First-principles data

Formula  Space group  Case  Theory  Remark  Result
15R-zinc monosulfide  -  Sb dopant on a Zn site (Sb_Zn) (site 2 of 5), 5% Sb doping  BLYP  -  net μ_spin per cell 0.993 Bohr magnetons; max. atomic spin moment m_s 0.251 Bohr magnetons
O8TiZr3  Cmmm, orthorhombic  Bi dopant on a Zr site (Bi_Zr) (site 1 of 2), substitution level 1/6  HSE06  doubtful  net μ_spin per cell 0.000 Bohr magnetons; max. atomic spin moment m_s 0.000 Bohr magnetons
CdPb3Se3Te  R3m, rhombohedral  neutral Pb-on-Te antisite (Pb_Te), 32 atoms/cell  r2SCAN  doubtful: two programs disagree under PBEsol  net μ_spin per cell 1.999 Bohr magnetons
AgAl2LiS4  I-4, tetragonal  Sb dopant on a S site (Sb_S), substitution level 1/16  r2SCAN  -  net μ_spin per cell 1 Bohr magnetons; max. atomic spin moment m_s 0.290 Bohr magnetons